With r²SCAN, we obtain for Zr₆NiGe₂ (space group P6̄2m) a volume of 19.7 Å3/atom.
Calculations on a VMo₂(001) slab (space group I4/mmm) (18.4 Å slab) with r²SCAN yield a mean distance to the closest neighbouring atom of 2.637 Å, a slab thickness d between the centres of the outermost atoms of 16.65 Å and a minimum distance between any two atoms of 2.570 Å.
Calculations on a CaGaI₃(110) slab (space group C2/m) (19.4 Å slab) with TASK yield an ionisation energy of 6.16 eV.
Calculations on a neutral copper-on-scandium antisite defect (6-fold site) in CsSc₃Cu₂Te₆ (space group C2/m) (supercell of 36 atoms) with HSE06 yield a calculated width of the largest electronic gap close to EF of 0.885 eV and a calculated energy separation between the highest filled and lowest empty states of 0.000 eV.
With HSE06, we obtain for beryllium-site platinum in β-beryllia (x_Pt = 12.5%) a calculated energy separation between the highest filled and lowest empty states of 2.024 eV, a total spin moment ms of the cell of 2 μ_B and a maximum spin magnetic moment on a single atom of 1.252 μ_B.
Calculations on Ti₂Nb₂CN₃ (space group P4mm) with r²SCAN yield a unit-cell parameter a of 3.085 Å, a c-axis length of 8.661 Å, a theoretical density of 6.763 g/cm3, a mean distance to the closest neighbouring atom of 2.121 Å and a minimum distance between any two atoms of 2.061 Å.
With r²SCAN, we obtain for a neutral rhodium-on-calcium antisite defect in Ca₂Rh₃P (space group R3̄m) (supercell of 24 atoms) a DOS within ~0.4 eV of EF of 0.647 states/eV per atom.
Calculations on Mn₃SiC (space group I4/mcm) with HSE06 (remark: doubtful) yield a volume of 11.8 Å3/atom.
With r²SCAN, we obtain for the (010) surface of RaN2 (space group C2/c) (4.5 Å film) a DOS within ~0.2 eV of EF of 0.643 states/eV per atom.
With HSE06, we obtain for iron-site bismuth in FeIr₃ (space group Pm3̄m) (substitution level 1/8) a DOS within ~0.4 eV of EF of 0.652 states/eV per atom, a spin polarisation of the electronic states near the Fermi level of 11.60 %, a total spin moment ms of the cell of 28.84 μ_B and a maximum spin magnetic moment on a single atom of 3.664 μ_B.
Calculations on a neutral tin-on-silver antisite defect (site 1 of 3) in Ag₃In₄Sn (space group P3m1) (32-atom supercell, elemental reference states) with HSE06 (remark: doubtful: it includes the strain energy of another functional's geometry) yield an E_form of 0.21 eV.
Calculations on the neutral aluminum vacancy (next to 10 Al and 2 Mn) in MnAl₅ (space group P6̄2m) (supercell of 36 atoms) with BEEF-vdW yield a maximum spin magnetic moment on a single atom of 1.117 μ_B.
Calculations on the neutral palladium vacancy (next to 9 Pd and 3 Ti) in Ti₂Pd₅ (space group P1̄) (Pd-rich limit, 28-atom supercell) with PET-MAD-S 1.6 (machine-learned potential) yield an E_form of 1.87 eV.
With MS1, we obtain for an Al₂PAs(100) slab (space group Pmn2₁) (9.8 Å slab) a calculated E_gap of 2.16 eV.
With SevenNet-l3i5 (machine-learned potential), we obtain for TlPtAsO₆ (space group P312) a volume of 12.4 Å3/atom.
Calculations on Mo substituting for Ti in TiRu2NiAl2 (space group P4mm) (1 in 4) with PBEsol yield a DOS within ~0.4 eV of EF of 0.589 states/eV per atom.